At the r2SCAN level, Hg substituting for Ga (site 2 of 3) in Ca2Zn3Ga4Si in C222 (1 in 12) shows a density of states within about 0.4 eV of the Fermi level of 0.247 states/eV per atom.